First-principles data

When a pair of hydrogen and nitrogen interstitials in Ru (ruthenium) in P63/mmc (96-site cell, pair separation 5.06 Å, no common host neighbours, H with 6 and N with 6 Ru neighbours) is calculated with r2SCAN, the change in total relaxation volume on association of the two defects is 0.0 Å3, the max. displacement of a matrix atom is 0.12 Å, the partial charge on hydrogen from Bader analysis is -0.20 e, the shortest H-Ru interatomic distance is 1.92 Å, the partial charge on nitrogen from Bader analysis is -1.09 e and the shortest N-Ru interatomic distance is 2.01 Å.

When the Ru_Mo-N_i pair in Mo (molybdenum) in Im-3m (supercell of 108 sites, pair distance 2.17 Å, 4 shared host neighbours, N with 5 neighbouring Mo) is calculated with r2SCAN, the change in total relaxation volume on association of the two defects is 0.3 Å3, the max. displacement of a matrix atom is 0.36 Å, the partial charge on ruthenium from Bader analysis is -0.56 e, the shortest Ru-Mo interatomic distance is 2.74 Å, the displacement of Ru from the ideal lattice site is 0.02 Å and the partial charge on nitrogen from Bader analysis is -1.44 e.